| compound | symmetry | case | functional | computed band gap [eV] |
|---|---|---|---|---|
| HfGeO₄ | P4̄2₁m, tetragonal | (100) facet, d_slab = 6.9 Å | HISS | 6.0 |
| InAl₄As₃Sb₂ | Imm2, orthorhombic | (010) facet, d_slab = 8.4 Å | HSE12s | 1.3 |